Calculated properties

Task: estimate the transition-state theory on rev-vdW-DF2//r2SCAN+rVV10 result for the reaction Mo(CO)6 → Mo(CO)5* + CO* at a full inhibitor layer of trimethoxy(phenyl)silane (bound by SiPh(OMe)3 → SiC9H13O3* + ½ H2; 1.3 per nm²) on pristine Mo(110) (1.54 nm² cell, gas at 10 Pa) (remark: not checked against measurements; from a constrained structure, not a true saddle; with estimated vibrations).
Answer: log₁₀ of the net reaction rate per surface site (s⁻¹) at 150 °C, side reactions ignored 4.2, log₁₀ of the net reaction rate per surface site (s⁻¹) at 250 °C, side reactions ignored 4.2 and log₁₀ of the net reaction rate per surface site (s⁻¹) at 350 °C, side reactions ignored 4.1

Task: estimate the transition-state theory on HSE06-D3(BJ)//r2SCAN+rVV10 result for the reaction [C6H5S]* + HfCl4 → Cl* + [C6H5S]HfCl3 at a full inhibitor layer of benzenethiol (bound by PhSH + NH2* → C6H5S* + NH3; 3.4 per nm²), less one molecule per cell, on amorphous Si3N4 with 4.3 NH2 and 4.3 NH per nm² (1.16 nm² cell, gas at 10 Pa) (remark: not checked against measurements; an unconfirmed saddle; its edge-sharing tetrahedra may be unusually reactive; one patch of a glass that a learned potential made; the slab has a lower form; with estimated vibrations).
Answer: log₁₀ of the net reaction rate per surface site (s⁻¹) at 150 °C, side reactions ignored -10.5, log₁₀ of the net reaction rate per surface site (s⁻¹) at 250 °C, side reactions ignored -6.2 and log₁₀ of the net reaction rate per surface site (s⁻¹) at 350 °C, side reactions ignored -5.1

Task: estimate the transition-state theory on optB88-vdW//r2SCAN+rVV10 result for the reaction Ru(dmbd)(CO)3 → Ru(dmbd)(CO)2* + CO (Ru(dmbd)(CO)3 = tricarbonyl(2,3-dimethylbutadiene)ruthenium) at a full inhibitor layer of trimethoxy(propyl)silane (bound by Si(nPr)(OMe)3 + H* → SiC5H13O2* + CH4O; 2.8 per nm²), less one molecule per cell, on amorphous SiO2 surface bearing 4.1 OH groups per nm² (1.45 nm² cell, gas at 10 Pa) (remark: not checked against measurements; a spectator ligand has slipped on or left its metal; from a constrained structure, not a true saddle; one patch of a glass that a learned potential made; the products lie above the transition state; the separated products may be too high; the slab has a lower form; with estimated vibrations).
Answer: log₁₀ of the net reaction rate per surface site (s⁻¹) at 150 °C, side reactions ignored -19.8, log₁₀ of the net reaction rate per surface site (s⁻¹) at 250 °C, side reactions ignored -16.1 and log₁₀ of the net reaction rate per surface site (s⁻¹) at 350 °C, side reactions ignored -13.7

Q: What does transition-state theory on rev-vdW-DF2//r2SCAN+rVV10 give for the reaction O-[C3H9Si]* + HfCl4 → O-HfCl3* + [C3H9Si]Cl at a full inhibitor layer of (dimethylamino)trimethylsilane (bound by SiMe3(NMe2) + H* → SiC3H9* + C2H7N; 2.7 per nm²), less one molecule per cell, on amorphous WO3 slab with a surface OH density of 4.1 per nm², modeling the native oxide on tungsten (1.46 nm² cell, gas at 10 Pa) (remark: not checked against measurements; one patch of a glass that a learned potential made; with estimated vibrations)?
A: The log₁₀ of the net reaction rate per surface site (s⁻¹) at 150 °C, side reactions ignored is -14.1, the log₁₀ of the net reaction rate per surface site (s⁻¹) at 250 °C, side reactions ignored is -11.6 and the log₁₀ of the net reaction rate per surface site (s⁻¹) at 350 °C, side reactions ignored is -9.8.

Q: What does transition-state theory on rev-vdW-DF2//r2SCAN+rVV10 give for the reaction WF6 → WF5* + F* on amorphous HfO2 surface bearing 6.7 OH groups per nm² (1.19 nm² cell, gas at 10 Pa) (remark: this method missed its lab check on sticking probabilities; a higher saddle may lie on the way; includes a rearrangement of the surface; one patch of a glass that a learned potential made; other bonds change too; the product can fall back, so it assumes a further step that takes 1 s)?
A: The log₁₀ of the net reaction rate per surface site (s⁻¹) at 150 °C, side reactions ignored is -2.1, the log₁₀ of the net reaction rate per surface site (s⁻¹) at 250 °C, side reactions ignored is -1.6, the log₁₀ of the net reaction rate per surface site (s⁻¹) at 350 °C, side reactions ignored is -1.2 and the log₁₀ of the net reaction rate per surface site (s⁻¹) at 450 °C, side reactions ignored is -1.7.

Task: estimate the transition-state theory on rev-vdW-DF2//r2SCAN+rVV10 result for the reaction aniline → NHPh* + H* (by N-H scission) on bare Cu(100) (1.01 nm² cell, gas at 10 Pa) (remark: this method missed its lab check on sticking probabilities; assumes that the H is carried off).
Answer: log₁₀ of the net reaction rate per surface site (s⁻¹) at 150 °C, side reactions ignored -1.6, log₁₀ of the net reaction rate per surface site (s⁻¹) at 250 °C, side reactions ignored -1.4, log₁₀ of the net reaction rate per surface site (s⁻¹) at 350 °C, side reactions ignored -1.3 and log₁₀ of the net reaction rate per surface site (s⁻¹) at 450 °C, side reactions ignored -1.1

Q: What does transition-state theory on rev-vdW-DF2//r2SCAN+rVV10 give for the reaction MoCl5 → MoCl4* + Cl* at a full inhibitor layer of C6H6 (bound by C6H6 → C6H5* + ½ H2; 2.7 per nm²), less one molecule per cell, on pristine W(110) (1.48 nm² cell, gas at 10 Pa) (remark: not checked against measurements; from a constrained structure, not a true saddle; its electronic state is in doubt; the product can fall back, so it assumes a further step that takes 1 s; with estimated vibrations)?
A: The log₁₀ of the net reaction rate per surface site (s⁻¹) at 250 °C, side reactions ignored is 0.0, the log₁₀ of the net reaction rate per surface site (s⁻¹) at 400 °C, side reactions ignored is 0.2 and the log₁₀ of the net reaction rate per surface site (s⁻¹) at 550 °C, side reactions ignored is 0.4.

Task: estimate the transition-state theory on optB88-vdW//r2SCAN+rVV10 result for the reaction Ru(dmpd)2 → C14H21Ru* + H* (by C-H scission; Ru(dmpd)2 = bis(2,4-dimethylpentadienyl)ruthenium) at a full inhibitor layer of acetic acid (bound by AcOH → C2H3O2* + ½ H2; 7.6 per nm²), less one molecule per cell, on pristine Ru(0001) (1.57 nm² cell, gas at 10 Pa) (remark: not checked against measurements; a product has no bond to the surface, and might desorb; assumes that the H is carried off; with estimated vibrations).
Answer: log₁₀ of the net reaction rate per surface site (s⁻¹) at 150 °C, side reactions ignored -16.1, log₁₀ of the net reaction rate per surface site (s⁻¹) at 250 °C, side reactions ignored -13.6 and log₁₀ of the net reaction rate per surface site (s⁻¹) at 350 °C, side reactions ignored -11.8

Task: estimate the transition-state theory on optB88-vdW//r2SCAN+rVV10 result for the reaction O-H* + Ru(EtCp)2 → O-Ru(EtCp)* + EtCpH (Ru(EtCp)2 = bis(ethylcyclopentadienyl)ruthenium) at a full inhibitor layer of butanethiol (bound by BuSH + OH* → C4H9S* + H2O; 3.0 per nm²) on hydroxylated m-ZrO2(-111) with 4.5 bridging OH/nm² (1.33 nm² cell, gas at 10 Pa) (remark: not checked against measurements; from a constrained structure, not a true saddle; other bonds change too; with estimated vibrations).
Answer: log₁₀ of the net reaction rate per surface site (s⁻¹) at 150 °C, side reactions ignored -31.3, log₁₀ of the net reaction rate per surface site (s⁻¹) at 250 °C, side reactions ignored -25.7 and log₁₀ of the net reaction rate per surface site (s⁻¹) at 350 °C, side reactions ignored -21.9

Task: estimate the transition-state theory on HSE06-D3(BJ)//r2SCAN+rVV10 result for the reaction O-H* + Ru(dmpd)2 → O-Ru(dmpd)* + Hdmpd (Ru(dmpd)2 = bis(2,4-dimethylpentadienyl)ruthenium) on amorphous MoO3 slab with a surface OH density of 4.1 per nm², modeling the native oxide on molybdenum (1.46 nm² cell, gas at 10 Pa) (remark: r2SCAN+rVV10 missed its lab check on sticking probabilities; a structure isn't fully relaxed; an upper limit; from a constrained structure, not a true saddle; includes a surface proton's move; its electronic state is in doubt; one patch of a glass that a learned potential made; with estimated vibrations).
Answer: log₁₀ of the net reaction rate per surface site (s⁻¹) at 150 °C, side reactions ignored -10.0, log₁₀ of the net reaction rate per surface site (s⁻¹) at 250 °C, side reactions ignored -9.1, log₁₀ of the net reaction rate per surface site (s⁻¹) at 350 °C, side reactions ignored -8.4 and log₁₀ of the net reaction rate per surface site (s⁻¹) at 450 °C, side reactions ignored -7.9

Q: What does transition-state theory on rev-vdW-DF2//r2SCAN+rVV10 give for the reaction [C4H7O]* + HfCl4 → Cl* + [C4H7O]HfCl3* at a full inhibitor layer of butanal (bound by butanal → C4H7O* + ½ H2; 5.6 per nm²) on bare TiN(100) slab (1.78 nm² cell, gas at 10 Pa) (remark: not checked against measurements; from a constrained structure, not a true saddle; in the adsorbed product the ligand only bridges to the surface; its electronic state is in doubt; the product can fall back, so it assumes a further step that takes 1 s; with estimated vibrations)?
A: The log₁₀ of the net reaction rate per surface site (s⁻¹) at 150 °C, side reactions ignored is -18.1, the log₁₀ of the net reaction rate per surface site (s⁻¹) at 250 °C, side reactions ignored is -17.1 and the log₁₀ of the net reaction rate per surface site (s⁻¹) at 350 °C, side reactions ignored is -16.5.

Q: What does transition-state theory on rev-vdW-DF2//r2SCAN+rVV10 give for the reaction [C2H5O]* + HfCl4 → Cl* + [C2H5O]HfCl3 at a full inhibitor layer of ethanol (bound by EtOH + OH* → C2H5O* + H2O; 4.7 per nm²), less one molecule per cell, on amorphous Ta2O5 surface bearing 4.7 OH groups per nm² (1.27 nm² cell, gas at 10 Pa) (remark: not checked against measurements; an upper limit; one patch of a glass that a learned potential made; the slab has a lower form; with estimated vibrations)?
A: The log₁₀ of the net reaction rate per surface site (s⁻¹) at 150 °C, side reactions ignored is 4.1, the log₁₀ of the net reaction rate per surface site (s⁻¹) at 250 °C, side reactions ignored is 4.1 and the log₁₀ of the net reaction rate per surface site (s⁻¹) at 350 °C, side reactions ignored is 4.1.

Task: estimate the transition-state theory on HSE06-D3(BJ)//r2SCAN+rVV10 result for the reaction [C4H9O3P]H* + Hf(NMe2)4 → [C4H9O3P]Hf(NMe2)3* + HNMe2 (Hf(NMe2)4 = tetrakis(dimethylamido)hafnium) at a full inhibitor layer of butylphosphonic acid (bound by BuPO3H2 + OH* → PC4H10O3* + H2O; 5.6 per nm²), less one molecule per cell, on Cu2O(100) with bridging OH at an areal density of 5.6/nm², standing in for copper's native oxide (1.43 nm² cell, gas at 10 Pa) (remark: not checked against measurements; a higher saddle may lie on the way; a surface atom is drawn up, over an unknown barrier; from a constrained structure, not a true saddle; includes a rearrangement of the surface; its electronic state is in doubt; other bonds change too; the reference layer relaxed to a lower form; the top may be a constrained point on the way into the layer; with estimated vibrations).
Answer: log₁₀ of the net reaction rate per surface site (s⁻¹) at 150 °C, side reactions ignored -31.9, log₁₀ of the net reaction rate per surface site (s⁻¹) at 250 °C, side reactions ignored -26.8 and log₁₀ of the net reaction rate per surface site (s⁻¹) at 350 °C, side reactions ignored -23.3

Q: What does transition-state theory on r2SCAN+rVV10 give for the reaction HBpin → B(pin)* + H* (HBpin = pinacolborane) on amorphous Al2O3 surface bearing 7.2 OH groups per nm² (1.11 nm² cell, gas at 10 Pa) (remark: this method missed its lab check on sticking probabilities; includes a surface proton's move; one patch of a glass that a learned potential made; the product can fall back, so it assumes a further step that takes 1 s; the product is barely a minimum; the slab has a lower form; with estimated vibrations)?
A: The log₁₀ of the net reaction rate per surface site (s⁻¹) at 150 °C, side reactions ignored is -10.0, the log₁₀ of the net reaction rate per surface site (s⁻¹) at 250 °C, side reactions ignored is -10.4, the log₁₀ of the net reaction rate per surface site (s⁻¹) at 350 °C, side reactions ignored is -11.1 and the log₁₀ of the net reaction rate per surface site (s⁻¹) at 450 °C, side reactions ignored is -11.6.

Q: What does transition-state theory on r2SCAN+rVV10 give for the reaction C6H6N* + H2O → aniline + OH* at a full inhibitor layer of aniline (bound by aniline → C6H6N* + ½ H2; 2.0 per nm²) on pristine Co(0001) (1.47 nm² cell, gas at 10 Pa) (remark: this method missed its lab check on layers' densities and losses; an unconfirmed saddle; includes a rearrangement of the surface; the loss may only thin the layer; the reference surface isn't in its lowest form; the saddle covers only part of the step; the top comes before the co-reactant splits; with estimated vibrations)?
A: The log₁₀ of the net reaction rate per surface site (s⁻¹) at 150 °C, side reactions ignored is 1.5, the log₁₀ of the net reaction rate per surface site (s⁻¹) at 250 °C, side reactions ignored is 2.6, the log₁₀ of the net reaction rate per surface site (s⁻¹) at 350 °C, side reactions ignored is 3.3 and the log₁₀ of the net reaction rate per surface site (s⁻¹) at 450 °C, side reactions ignored is 3.7.

Task: estimate the transition-state theory on optB88-vdW//r2SCAN+rVV10 result for the reaction AsH3 → AsH2* + H* (with the H going to the surface's N or O, opening one of the surface's Si-N bonds) on a-Si2N2O with NH2, OH and NH surface densities of 1.7, 3.4 and 3.4 nm⁻² (1.18 nm² cell, gas at 10 Pa) (remark: r2SCAN+rVV10 missed its lab check on sticking probabilities; its edge-sharing tetrahedra may be unusually reactive; one patch of a glass that a learned potential made; the product can fall back, so it assumes a further step that takes 1 s; the slab has a lower form).
Answer: log₁₀ of the net reaction rate per surface site (s⁻¹) at 150 °C, side reactions ignored -17.6, log₁₀ of the net reaction rate per surface site (s⁻¹) at 250 °C, side reactions ignored -14.1, log₁₀ of the net reaction rate per surface site (s⁻¹) at 350 °C, side reactions ignored -11.8 and log₁₀ of the net reaction rate per surface site (s⁻¹) at 450 °C, side reactions ignored -11.4

Q: What does transition-state theory on rev-vdW-DF2//r2SCAN+rVV10 give for the reaction [C4H9S]* + HfCl4 → Cl* + [C4H9S]HfCl3 at a full inhibitor layer of butanethiol (bound by BuSH → C4H9S* + H*; 5.1 per nm²), less one molecule per cell, on pristine C54-TiSi2(001) (1.57 nm² cell, gas at 10 Pa) (remark: not checked against measurements; from a constrained structure, not a true saddle; the products lie above the transition state; the separated products may be too high; the slab has a lower form; the top may be a constrained point on the way into the layer; with estimated vibrations)?
A: The log₁₀ of the net reaction rate per surface site (s⁻¹) at 150 °C, side reactions ignored is -8.8, the log₁₀ of the net reaction rate per surface site (s⁻¹) at 250 °C, side reactions ignored is -5.9 and the log₁₀ of the net reaction rate per surface site (s⁻¹) at 350 °C, side reactions ignored is -4.0.

Q: What does transition-state theory on HSE06-D3(BJ)//r2SCAN+rVV10 give for the reaction BuSH → SBu* + H* (by S-H scission; BuSH = butanethiol) on Ge(100)-(2×1), with one H on each dimer atom (1.28 nm² cell, gas at 10 Pa) (remark: r2SCAN+rVV10 missed its lab check on sticking probabilities; the product can fall back, so it assumes a further step that takes 1 s)?
A: The log₁₀ of the net reaction rate per surface site (s⁻¹) at 150 °C, side reactions ignored is -11.3, the log₁₀ of the net reaction rate per surface site (s⁻¹) at 250 °C, side reactions ignored is -9.3, the log₁₀ of the net reaction rate per surface site (s⁻¹) at 350 °C, side reactions ignored is -9.6 and the log₁₀ of the net reaction rate per surface site (s⁻¹) at 450 °C, side reactions ignored is -10.1.